formula  space group  functional  calculated E$_{gap}$ [eV]
thallium tin trichloride  No. 62  r2SCAN+rVV10  3.08